First-principles data

Al₇BN₈ in Cm, palladium-on-aluminum substitution (Pd_Al), alloy with ordered site occupancy, 4b crystallographic site with 4 adjacent nitrogen atoms, 1.90 Å away on average by r2SCAN meta-GGA → nearest-neighbour Pd–N distance, charge state +3 2.05 angstrom, Pd off-site displacement, q = +3 0.33 angstrom, nearest-neighbour Pd–N distance, charge state +2 2.10 angstrom, Pd off-site displacement, q = +2 0.36 angstrom, nearest-neighbour Pd–N distance, charge state +1 2.03 angstrom, Pd off-site displacement, q = +1 0.29 angstrom